First-principles data

[rev-vdW-DF2] reaction Ru(EtCp)(dmpd)* → Ru(cyclo[C(CHCH3)CHCHCHCH])(dmpd)* + H* on Ru(0001), dmpd: 2,4-dimethylpentadienyl (remark: this method missed its lab check; an adsorbed state has a lower form, perhaps behind a barrier): activation energy from the adsorbed reactant = 0.31 eV
[PBEsol ΔSCF on r2SCAN+rVV10 geometries] p(2×2) asymmetric-dimer reconstruction of clean Si(100), surface Si atom (bonded to 3 Si, and to Cl of the adsorbate; 0.4 Å below the adsorbate-free surface's top heavy atom) beside intact adsorbed AlMe2Cl, adsorbed at an areal density of 0.85/nm² (remark: its lab check passed, but had no case like this; partly dissociated, with a bond stretched by over 18%; at best metastable, as a reacted form is lower): Si 2p3/2 XPS peak position on a binding-energy scale zeroed at the adsorbate-free surface's vacuum level and calibrated with one measured line = 105.09 eV, Si 2p3/2 relative binding energy (substrate line set to zero) = 0.75 eV
[HSE06 on r2SCAN geometries] amorphous gallium zinc oxide with an atomic Ga:Zn ratio of 2:1, O atom (bonded to 2 Ga and 1 Zn; 2.81 Å from the defect) at an O vacancy holding one H (charge -1; as H on metal; the missing O was bonded to 3 Ga; nearest metals Ga at 1.8 Å, Ga at 2.4 Å, Ga at 2.5 Å, Ga at 2.6 Å and Zn at 3.0 Å) (remark: such values missed their lab check; a learned potential made the glass; metals trap two of the electrons, and in HSE06 such forms are almost never as stable as charge +1): nuclear quadrupole coupling constant C_Q of ¹⁷O = 5.67 MHz
[PBEsol + Boltzmann transport with a constant relaxation time] La3Pt2 in R-3, r2SCAN structure (remark: the same calculation in r2SCAN missed its lab check on Hall coefficients for a constant mean free path; the mean Hall coefficient's sign depends on the scattering that is assumed): ordinary low-field Hall coefficient RH for B ∥ a at 295 K (negative for electrons) = -1.16 ×10⁻¹⁰ m³/C, ordinary part of the weak-field Hall coefficient at 295 K for H//c (RH < 0 if electron-like) = 6.20 ×10⁻¹⁰ m³/C, ordinary RH at 295 K (low-field limit, directional average, negative if electron-like) = 1.30 ×10⁻¹⁰ m³/C